First-principles data

When an O atom (bonded to 2 In and 1 Ga; to 2 In, 1 Ga and 1 Zn without the defect; 3.34 Å from the defect) at interstitial H (charge -1; as H on metal; nearest metals Ga at 1.5 Å, Ga at 2.8 Å, Zn at 3.0 Å, Ga at 3.1 Å and Zn at 3.7 Å) in amorphous InGaZnO4 of low density (5.24 g/cm³) is calculated with r2SCAN (remark: not checked against measurements; a learned potential made the glass; usually not the lowest form at this charge; without the cell's charged background, about 0.2 eV higher per unit of positive charge; with the core hole its sign may differ), the initial-state O 1s core-level binding energy shift relative to the O average in the defect-free film is -0.17 eV and the O 1s binding energy shift without final-state effects, relative to the same atom in the absence of the defect is -0.15 eV.